Calculated properties

crystal	space group	system	theory	remark	result	lab value
CdTe3Zn2	I-4m2	applied [001]–[110] shear of +4.5%	DFT (LDA)	-	wavenumber of the lowest-lying optical phonon at the Brillouin zone centre (negative if imaginary) 33.71 cm-1	-
HfN4NbZr2	R3m	-	MACE-MPA-0 (machine-learned potential)	-	wavenumber of the lowest-lying optical phonon at the Brillouin zone centre (negative if imaginary) 73.73 cm-1	-
ferroelectric lithium niobate	-	under uniaxial strain of -1% in the [1-100] direction	DFT-PBEsol	-	wavenumber of the lowest-lying optical phonon at the Brillouin zone centre (negative if imaginary) 148.6 cm-1; average electronic part of the relative permittivity 5.450; n∞ (orientational average) 2.335	unstrained LiNbO3 (R3c): electronic permittivity = 4.5 (single crystal, at 1060 nm, square of refractive index at 1.06 um), refractive index = 2.3 (single crystal, birefringent)
AgBeSb	P6_3mc	-	PET-MAD-S 1.6 (machine-learned potential)	-	wavenumber of the lowest-lying optical phonon at the Brillouin zone centre (negative if imaginary) 33.40 cm-1	-
Cd8S2Se3Te3	Pm	-	PET-MAD-S 1.6 (machine-learned potential)	-	wavenumber of the lowest-lying optical phonon at the Brillouin zone centre (negative if imaginary) 22.73 cm-1	-
LiCrTiO4 (lithium chromium titanate)	Imma	-	rigid-ion Morse (force field)	-	wavenumber of the lowest-lying optical phonon at the Brillouin zone centre (negative if imaginary) 128.7 cm-1	-
PtSe2 (platinum diselenide)	-	2D form	PBEsol+SOC	-	wavenumber of the lowest-lying optical phonon at the Brillouin zone centre (negative if imaginary) 176.8 cm-1	-
Bi2Te3 (bismuth telluride)	-	2D form	PBE+D4	-	wavenumber of the lowest-lying optical phonon at the Brillouin zone centre (negative if imaginary) 37.17 cm-1	-
cubic perovskite CsCdF3	Pm-3m	-2% uniaxial strain along [110]	PET-MAD-S 1.6+D3(BJ) (machine-learned potential)	-	wavenumber of the lowest-lying optical phonon at the Brillouin zone centre (negative if imaginary) 79.99 cm-1	-
LiPSe2	C2/m	-	r2SCAN+D3(BJ)	-	wavenumber of the lowest-lying optical phonon at the Brillouin zone centre (negative if imaginary) 53.92 cm-1	-
ordered Hf0.375Zr0.625Si	Pm	-	PET-MAD-S 1.6 (machine-learned potential)	-	wavenumber of the lowest-lying optical phonon at the Brillouin zone centre (negative if imaginary) 95.97 cm-1	-
NbS4W	P-6m2	-	rVV10	-	wavenumber of the lowest-lying optical phonon at the Brillouin zone centre (negative if imaginary) 23.36 cm-1	-
Ge2HfO8Si	Pmmm	-	SevenNet-l3i5 (machine-learned potential)	-	wavenumber of the lowest-lying optical phonon at the Brillouin zone centre (negative if imaginary) 83.12 cm-1	-
GaScTe3	P3m1	-	PBE+D3(BJ)	-	wavenumber of the lowest-lying optical phonon at the Brillouin zone centre (negative if imaginary) -30.91 cm-1	-
zinc-blende gallium arsenide	F-43m	applied [110]–[001] shear of +4.5%	PBE+D3	-	wavenumber of the lowest-lying optical phonon at the Brillouin zone centre (negative if imaginary) 256.6 cm-1	-
CrMoS4	P-6m2	biaxial ε∥ = -1.2%, (0001) plane	SevenNet-0+D3(BJ) (machine-learned potential)	-	wavenumber of the lowest-lying optical phonon at the Brillouin zone centre (negative if imaginary) 34.66 cm-1	-
ordered Sn0.5Ge0.5O2	Cmmm	-	DFT-PBEsol	-	wavenumber of the lowest-lying optical phonon at the Brillouin zone centre (negative if imaginary) 116.5 cm-1	-
YCdSn2	Amm2	-	PET-MAD-S 1.6 (machine-learned potential)	-	wavenumber of the lowest-lying optical phonon at the Brillouin zone centre (negative if imaginary) -25.19 cm-1	-
ordered W0.5Mo0.5S2	-	2D form	r2SCAN+rVV10	-	wavenumber of the lowest-lying optical phonon at the Brillouin zone centre (negative if imaginary) 147.1 cm-1	-
Cd2GeSiO6	R3	-	DFT-r2SCAN	-	wavenumber of the lowest-lying optical phonon at the Brillouin zone centre (negative if imaginary) 117.8 cm-1; average electronic part of the relative permittivity 3.990; n∞ (orientational average) 1.998; birefringence (ne − no) 0.048	-
AsSb3Se3	R3m	-	PET-MAD-S 1.6 (machine-learned potential)	-	wavenumber of the lowest-lying optical phonon at the Brillouin zone centre (negative if imaginary) 25.28 cm-1	-
Sb2Se2Te	R-3m	biaxial ε∥ = +2%, (0001) plane	DFT (LDA)	-	wavenumber of the lowest-lying optical phonon at the Brillouin zone centre (negative if imaginary) 59.33 cm-1	-
Zn7SnS4Se4	Cmmm	-	MACE-MPA-0 (machine-learned potential)	-	wavenumber of the lowest-lying optical phonon at the Brillouin zone centre (negative if imaginary) -111.1 cm-1	-
NiAs-type platinum monobismuthide	P6_3/mmc	-	DFT-r2SCAN	-	wavenumber of the lowest-lying optical phonon at the Brillouin zone centre (negative if imaginary) 67.59 cm-1	-
GaSbSe2Te	R3m	-	PET-OMAD-S+D3(BJ) (machine-learned potential)	-	wavenumber of the lowest-lying optical phonon at the Brillouin zone centre (negative if imaginary) 60.28 cm-1	-
RbCdF3 (rubidium cadmium fluoride)	Pm-3m	(110)-plane biaxial strain: -2.25%, cell clamped out of plane	DFT-PBE	-	wavenumber of the lowest-lying optical phonon at the Brillouin zone centre (negative if imaginary) 59.39 cm-1; average electronic part of the relative permittivity 2.407; n∞ (orientational average) 1.552	-
cotunnite-type ZrO2	Pnma	-	DFT-PBEsol	-	wavenumber of the lowest-lying optical phonon at the Brillouin zone centre (negative if imaginary) 112.7 cm-1; average electronic part of the relative permittivity 6.279; n∞ (orientational average) 2.506	ZrO2 (cubic, Fm-3m): refractive index = 2.166 (single crystal, at 550 nm, bulk material); ZrO2 (phase not stated): electronic permittivity = 4.8 (from refractive index squared)
Mg2STe	R3m	-	DFT-PBEsol	-	wavenumber of the lowest-lying optical phonon at the Brillouin zone centre (negative if imaginary) 57.79 cm-1	-
Ge2PbSi	P-4m2	-	optB88-vdW	-	wavenumber of the lowest-lying optical phonon at the Brillouin zone centre (negative if imaginary) 48.27 cm-1	-
SrHfO3 (strontium hafnate)	R3m	P = 10 GPa	SevenNet-l3i5 (machine-learned potential)	-	wavenumber of the lowest-lying optical phonon at the Brillouin zone centre (negative if imaginary) 52.53 cm-1	-
O8SiSnZn4	I-4	-	PET-OMat-S (machine-learned potential)	-	wavenumber of the lowest-lying optical phonon at the Brillouin zone centre (negative if imaginary) 85.73 cm-1	-
CoFe4Pd	Pm	-	EAM (force field)	doubtful: it relaxed to a cell whose proportions differ from the given one's by over 8%	wavenumber of the lowest-lying optical phonon at the Brillouin zone centre (negative if imaginary) 86.74 cm-1	-